NbSSe (space group R3m) by r²SCAN+rVV10 shifted to the HSE06 gap → refractive index at 589 nm (E ⊥ c) 3.08, refractive index at 589 nm for light polarized along c 2.67
FeGe2O4 (space group P4122) by r²SCAN+U → enthalpy of formation -1.44 eV atom⁻¹
ScTaPt2Sn2 (space group Pmn21) by r2SCAN → electron DOS effective mass 1.4 m₀, Nc at 300 K 4.3e+19 cm⁻³, energy difference between the first and second conduction bands 0.00 eV, effective mass of a hole (m*h) 0.82 m₀, hole DOS effective mass 1.2 m₀, NV (300 K) 3.5e+19 cm⁻³
Cr₄InNaS₈ (space group F4̄3m) by r2SCAN → centre of gravity of the occupied S 3p states with respect to the top of the valence band -2.60 eV
Au₂PtZn₃ (space group C2/c) by r2SCAN → reflectance at a wavelength of 450 nm 49 %, reflectance at a wavelength of 550 nm 64 %, reflectance at a wavelength of 633 nm 62 %, reflectance at a wavelength of 650 nm 62 %
Mn₂P₂Zr (space group I4/mmm) by r2SCAN → NN Mn–P separation 2.27 Å, NN Zr–P separation 2.88 Å
Cr₂O₈RbSc (space group Pnma) by HSE06 → theoretical electronic band gap 4.00 eV
AsCoV (space group P6̄2m) by r2SCAN → average Bader volume per V atom 10.3 Å^3, average Bader volume per Co atom 11.6 Å^3, average Bader volume per As atom 16.9 Å^3